DFT results

O on Ac/Th/Ac(111) (ε = -4.8%)
functional: PET-MAD (a learned potential)
Ead of O at 1/4 ML coverage: -6.28 eV
oxygen adsorption energy for the coverage step from 1/4 to 1/2 ML: -6.15 eV
adsorption energy E_ads of the O added between 1/2 and 1 ML: -6.06 eV
O–surface stretching frequency at 1/4 ML: 294 cm-1

In-for-Si substitution at plane 2, site 1 (4-fold coordinated by Si) in a-Ti0.33Si0.67-on-Si contact sample 3
functional: r2SCAN (VASP, relaxed, spin orbit: False)
segregation energy ΔE_seg vs. bulk: -0.689 eV
electron SBH shift: 0.111 eV
ΔV on dopant incorporation: 0.677 Å3

Ru grain boundary on (10-12) with its tightly packed Ru atom replaced by C
functional: PET-MAD (a learned potential)
mean segregation energy ΔE_seg per point defect: -0.431 eV
boundary energy γ: 0.336 J m-2
volume expansion per unit boundary area: 0.422 angstrom

Se-for-Si substitution in layer 2 of a-Ti0.50Si0.50/Si interface sample 14 (site 2, NN: 2 Ti + 3 Si)
functional: HSE06+SOC
segregation energy ΔE_seg vs. bulk: -2.03 eV
electron SBH shift: 0.248 eV

a Σ7 twist (0001) grain boundary in Ru with its tight atom taken out
functional: r2SCAN (our DFT code, on a learned potential's structure)
specific resistance γR: 0.6208 fΩ m²

Σ9(221) grain boundary in Cu with C in hole 1 and C for its roomy atom and its tight atom taken out
functional: LDA (SIESTA, on a learned potential's structure, single-ζ)
specific resistance γR: 1.056 fΩ m²

Cu Σ7(111) twist GB with a vacancy at the loose site
functional: r2SCAN (our DFT code, relaxing)
mean segregation energy ΔE_seg per point defect: -0.504 eV
boundary energy γ: 0.689 J m-2
volume expansion per unit boundary area: 0.283 angstrom
specific resistance γR: 0.1651 fΩ m²

a (10-11) grain boundary in Ru with S for its tight atom, in a 2-fold cell
functional: PET-MAD (a learned potential)
mean segregation energy ΔE_seg per point defect: -0.556 eV
boundary energy γ: 0.0608 J m-2
volume expansion per unit boundary area: 0.490 angstrom

Mo Σ3(112) with S_i at GB site 1 and S_Mo at the roomy GB site (2× cell)
functional: LDA (SIESTA, on a learned potential's structure, single-ζ)
specific resistance γR: 1.098 fΩ m²

P_Si point defect in layer 2 of Si0.5Ge0.5/a-Ni0.50(Si,Ge)0.50 interface sample 4 (site 4, coordination environment: 1 Ni, 2 Ge, 2 Si)
functional: r2SCAN (our DFT code, unrelaxed)
segregation energy ΔE_seg vs. bulk: -0.871 eV
electron SBH shift: -0.242 eV

P-for-Si substitution at plane 3, site 4 (4-fold coordinated by Si) in a-Ti0.50Si0.50-on-Si contact sample 14
functional: DFT (r2SCAN)
ΔV on dopant incorporation: 1.59 Å3
residual ΔE after dopant removal: 0.00031 eV
magnitude of the irreversible volume change left after dopant removal: 0.0080 Å3

oxygen on a monolayer of Mg on Ti(0001)
functional: PET-MAD (a learned potential)
Ead of O at 1/4 ML coverage: -5.03 eV
oxygen adsorption energy for the coverage step from 1/4 to 1/2 ML: -5.02 eV
adsorption energy E_ads of the O added between 1/2 and 1 ML: -4.07 eV
O–surface stretching frequency at 1/4 ML: 390 cm-1

O/Ir(111) (3 L O2 at 400 K)
functional: PET-MAD (a learned potential)
differential E_ads(O) at final coverage: -2.27 eV
mean ΔE_ads per adsorbed O atom: -2.57 eV

S diffusion step along Si⁰–Si²⁺–O for entry 55 of Si(001)–SiO2 interface model A (Si–Si separation of 2.37 Å, Si–O–Si angle of 148 degrees)
functional: hybrid DFT (HSE06)
energy difference for the hop (final minus initial): 2.69 eV
diffusion barrier: 3.95 eV

O2 on Pt(111), with oxygen at 3/8 ML, away from the pair
functional: r2SCAN (our DFT code)
dissociation barrier of O2: 0.51 eV
O2 dissociative chemisorption energy: -0.75 eV
surface work function φ prior to O2 adsorption: 6.00 eV

B-for-Si substitution at plane 4, site 2 (4-fold coordinated by Si) in a-Hf0.50Si0.50-on-Si contact sample 1
functional: PET-MAD (a learned potential, unrelaxed)
segregation energy ΔE_seg vs. bulk: 0.0192 eV

As substituting for Ge in plane 2 (site 3, 1 Ge and 3 Si neighbors) at the a-Ti0.50(Si,Ge)0.50/Si0.5Ge0.5 interface, sample 11
functional: HSE06+SOC
segregation energy ΔE_seg vs. bulk: -0.724 eV
electron SBH shift: -0.775 eV

Ge jump along O–Pb–O at Si(001)/SiO2 with interface roughness (Pb replacing Si⁴⁺, around 32, Si–O–Si bond angles of 163° and 128°)
functional: PET-MAD (a learned potential)
formation energy with the atom's chemical potential taken in crystalline Si: -2.37 eV
energy difference for the hop (final minus initial): 1.00 eV

Mo Σ5(310) GB with O inserted into cavity 1
functional: PET-MAD (a learned potential)
mean segregation energy ΔE_seg per point defect: -2.05 eV
boundary energy γ: -0.446 J m-2
volume expansion per unit boundary area: 0.346 angstrom

oxygen on a monolayer of Pt on Ir on Re(0001) at +3.5% strain
functional: BEEF-vdW (Quantum ESPRESSO)
Ead of O at 1/4 ML coverage: -0.994 eV
oxygen adsorption energy for the coverage step from 1/4 to 1/2 ML: -0.513 eV
adsorption energy E_ads of the O added between 1/2 and 1 ML: 0.354 eV
O–surface stretching frequency at 1/4 ML: 398 cm-1

oxygen on a monolayer of Rh on Ir(111) at +2% strain
functional: r2SCAN (our DFT code, four layers)
Ead of O at 1/4 ML coverage: -2.23 eV
oxygen adsorption energy for the coverage step from 1/4 to 1/2 ML: -1.85 eV
adsorption energy E_ads of the O added between 1/2 and 1 ML: -1.35 eV

Σ3(112) grain boundary in W with C at interstitial site 1 and substitutional Cl at the loose site, in a 2-fold supercell
functional: LDA (CP2K, on a learned potential's structure)
specific resistance γR: 1.518 fΩ m²

a Σ5(210) grain boundary in Cu with S in hole 1
functional: LDA (Quantum ESPRESSO, on a learned potential's structure)
mean segregation energy ΔE_seg per point defect: -1.12 eV

S-for-Si substitution at plane 2, site 1 (4-fold coordinated by Si) in a-Ti0.33Si0.67-on-Si contact sample 1
functional: r2SCAN (VASP, relaxed)
segregation energy ΔE_seg vs. bulk: -1.36 eV
electron SBH shift: -0.403 eV
ΔV on dopant incorporation: 1.37 Å3